First-principles data

ωB97M-V//ωB97X-D3(BJ) predicts that the gas-phase dissociation CF3C≡CH⁺ → CF3CC + H⁺ (parent molecule: 3,3,3-trifluoropropyne) (remark: not checked against measurements) has a dissociation energy at 0 K of 7.69 eV.
transition-state theory on rev-vdW-DF2//r2SCAN+rVV10 predicts that the reaction MoO2Cl2 → MoO2Cl* + Cl* at a full inhibitor layer of (dimethylamino)trimethylsilane (bound by SiMe3(NMe2) → SiC5H14N* + ½ H2; 1.8 per nm²) on clean (111) facet of Pt (10 Pa gas pressure, 1.67 nm² cell) (remark: not checked against measurements; with estimated vibrations) has a log10 of the reverse rate constant in s⁻¹ (400 °C) of 11.8 and a log10 of the forward rate per site in s⁻¹, ignoring the reverse reaction (400 °C) of 3.8.
ωB97X-D3(BJ) gives gaseous OsOCl2⁺ (doublet, cation of: dichlorooxoosmium) a Hirshfeld charge on the Os atom of 0.70 e, a Hirshfeld charge on the O atom of -0.02 e, a Hirshfeld charge on each Cl atom of 0.16 e, a Hirshfeld spin population on the Os atom of 0.71, a Hirshfeld spin population on the O atom of -0.07 and a Hirshfeld spin population on each Cl atom of 0.18.
BEEF-vdW on rescaled rev-vdW-DF2 geometries predicts that a substitutional Sn atom in the top layer of Ru(101̄0) (remark: the same calculation in rev-vdW-DF2 missed its lab check on pure metals) has a substitution energy (Sn taken from solid α-Sn, Ru returned to solid Ru) of -1.72 eV and a segregation energy (from the like site 4.6 Å deep, negative if this site is favored) of -2.46 eV.